Simulation summary

[CHGNet 0.3.0+D3(BJ) (machine-learned potential)] HfSnO4 (Cmmm): lowest optical phonon at the zone centre (negative if imaginary) = 93.00 cm⁻¹